DFT results

Q: What does GGA-PBEsol give for Al2OsRu [Fm-3m]?
A: The total magnetic moment per atom is 0.00 μB per atom.

Q: What does phonons alone in r2SCAN, at 300 K give for AuLiNa [Fmmm]?
A: The r2SCAN electron mean free path at room temperature is 21.6 nm.

Q: What does r2SCAN+rVV10 give for Br4InNa2Tl [Amm2]?
A: The formation energy is -1.29 eV per atom.

Task: estimate the r2SCAN+rVV10 result for K3NaO [P63/mmc].
Answer: total magnetic moment per atom 0.00 μB per atom

Task: estimate the r²SCAN result for Fe4MgSi2V [P4/mmm].
Answer: volume per atom 11.0 A^3/atom

Q: What does GGA-PBEsol give for KCa2Cu2 [P-6m2]?
A: The volume per atom is 33.0 A^3/atom.

Q: What does DD-r2SCANH with spin-orbit coupling give for BrCl3Pb2 [P21/m]?
A: The theoretical bandgap is 4.50 eV.

Q: What does the Bethe-Salpeter equation (on r2SCAN's bands) give for BrCl2RbTl2 [P4/mmm]?
A: The BSE binding energy of the lowest singlet exciton is 0.260 eV and the E(first bright exciton) − E(S_1) is 0.000 meV.

Task: estimate the r2SCAN with independent particles and HSE06's gap, at 589 nm result for magnesium hexafluorotitanate [R-3].
Answer: refractive-index anisotropy Δn at 589 nm (when below the direct energy gap) 0.001 and sub-direct-gap refractive index n(589 nm) 1.52

Task: estimate the HSE result for F20GaLu3Zr2 [P1].
Answer: theoretical bandgap 8.29 eV

Q: What does r2SCAN+rVV10 give for IInTe [P21/c]?
A: The volumetric mass density is 5.24 g/cm^3, the energy above the lowest-energy combination of other phases is -27 meV/atom and the cohesive energy per atom is 2.73 eV per atom.
In the lab, it shows a density of 5.07 g/cm³ (monoclinic, experimental density, not X-ray).

Q: What does r2SCAN+rVV10 give for HP-Bi2O3 [P31c]?
A: The formation energy is -1.32 eV per atom.
Experimentally, Bi2O3 (P21/c) has a formation enthalpy of -573.9 kJ/mol.